Simulation summary

With HSE06, we obtain for Ba₂PuSbO₆ (space group I4/m, tetragonal) a theoretical VBM–CBM gap of 2.68 eV.

With HSE06, we obtain for C₁₂H₁₀CdCl₂N₆S₂ (space group P2/c, monoclinic) a theoretical VBM–CBM gap of 1.14 eV.

With GW (G₀W₀@HSE06), we obtain for HgInAsSe (space group R3m) a theoretical VBM–CBM gap of 0.30 eV.

Calculations on Ce₂SeCl₂F₂ (space group R3̄m, rhombohedral) with HSE06 yield a theoretical VBM–CBM gap of 3.65 eV.

With HSE06, we obtain for Fr₂RbNiF₆ (space group I4/mmm, tetragonal) a theoretical VBM–CBM gap of 3.06 eV.

Calculations on YRuRhGe2 (space group I-4m2) with HSE06 yield a theoretical VBM–CBM gap of 0.00 eV.

With r2SCAN+rVV10, we obtain for PdTi₂Se₆ (space group C2/m, monoclinic) a theoretical VBM–CBM gap of 0.00 eV.

With r²SCAN, we obtain for CsCaZrF₇ (space group Cmcm, orthorhombic) a theoretical VBM–CBM gap of 6.82 eV.

Calculations on Ho₄GaSbS₉ (space group Aea2, orthorhombic) with HSE06 (remark: 4f levels left out) yield a theoretical VBM–CBM gap of 3.14 eV.

With HSE06, we obtain for Li₂Mg₃PuO₆ (space group C2/m, monoclinic) a theoretical VBM–CBM gap of 3.55 eV.

Calculations on CaCF (space group C2/m) with HSE06 yield a theoretical VBM–CBM gap of 4.47 eV.

With HSE06, we obtain for CdBeS₂ (space group P4̄m2, tetragonal) a theoretical VBM–CBM gap of 3.23 eV.

Calculations on Sc₃In (space group Pmmn, orthorhombic) with r²SCAN yield a theoretical VBM–CBM gap of 0.00 eV.

Calculations on Rb5Nb2S4Br9 (space group Immm) with r2SCAN+rVV10 yield a theoretical VBM–CBM gap of 1.93 eV.

Calculations on C₁₈H₂₄N₄O₈S₂ (space group P1̄, triclinic) with HSE06 yield a theoretical VBM–CBM gap of 4.06 eV.

With HSE06, we obtain for C₁₃H₁₂N₂O₂ (space group Cc, monoclinic) a theoretical VBM–CBM gap of 3.73 eV.